DFT results

Formula  Space group  Case  Method  Remark  Result  measured
orthorhombic HfTi3O8  Immm, orthorhombic  -  HSE06  -  computed widest DOS gap near the Fermi level EF 3.574 eV; computed energy of the lowest unoccupied state relative to the highest occupied state 3.574 eV  -
Hf3AuCu2Zn3  P-62m  -  MACE-MPA-0 (machine-learned potential)  doubtful: it relaxed to a cell whose proportions differ from the given one's by over 8%  elastic stiffness coefficient c44 60.52 GPa; Poisson's ratio (Voigt–Reuss–Hill average) 0.356; polycrystalline longitudinal sound velocity 3.891 km/s; speed of sound (shear waves, polycrystal) 1.841 km/s; ΘD (elastic) 241.0 K  -
orthorhombic Ba2CuO3  Immm, orthorhombic  nitrogen substitutional on oxygen (next to 1 Cu), 16.7% N doping  HISS  -  DOS within ~0.4 eV of EF 0.174 states/eV per atom  -
orthorhombic HfO2  Pbcn, orthorhombic  (001) slab, 10.4 Å thick film  HSE06  -  computed electronic band gap 5.13 eV  bulk HfO2 (amorphous): band gap = 5.7 eV (electron energy loss spectroscopy)
RhSbS3  -  Ir substituting for Rh in a sheet, 1 in 8  optPBE-vdW  doubtful: it includes the strain energy of another functional's geometry  energy of substitution 0.39 eV  -
cubic Fe3Al  Fm-3m, cubic  platinum substitutional on aluminum, 1/8 substitution  r²SCAN  -  DOS within ~0.4 eV of EF 0.711 states/eV per atom; spin polarization near the Fermi level -54.73 %; total spin magnetic moment of the cell 62.13 μB; largest atomic spin magnetic moment 2.800 μB  -
monoclinic ZrICl  Cm, monoclinic  -  r²SCAN+D3(BJ)  -  cell volume per atom 28.6 A^3/atom  -
orthorhombic Co5Ag3  Cmmm, orthorhombic  -  N12  -  magnetic moment per atom 1.01 μB per atom  -
trigonal FeCo3Pd2  P-3m1, trigonal  -  MACE-MPA-0 (machine-learned potential)  -  elastic stiffness coefficient c44 63.90 GPa; Poisson's ratio (Voigt–Reuss–Hill average) 0.320; polycrystalline longitudinal sound velocity 5.275 km/s; speed of sound (shear waves, polycrystal) 2.717 km/s; ΘD (elastic) 386.6 K  -
orthorhombic La3Zn2Sn2  Immm, orthorhombic  (010) slab, 9.0 Å thick film  r²SCAN+SOC  -  workfunction 3.18 eV  -
hexagonal RbNiBr3  P63/mmc, hexagonal  neutral vacant nickel site, 30-atom supercell  r²SCAN  not the ground state  mean outward relaxation of the nearest neighbours around the defect 0.184 Å; largest displacement of a host atom 0.241 Å  -
hexagonal MgYTl  P-62m, hexagonal  -  r²SCAN  -  DOS within ~0.2 eV of EF 0.174 states/eV per atom  -